- one Zr atom on free-standing monolayer h-BN with a six-atom hole (one ring), where it lands, in a periodic sheet of 66 atoms: r²SCAN+rVV10 HOMO energy relative to the vacuum level on the atom's side -5.21 eV, lowest unoccupied eigenvalue aligned to the electrostatic vacuum potential on the atom's side -3.86 eV
- CoF* on Co(0001): rev-vdW-DF2 (remark: this method missed its lab check) formation energy E_f with respect to solid cobalt and gaseous HF and H2 0.19 eV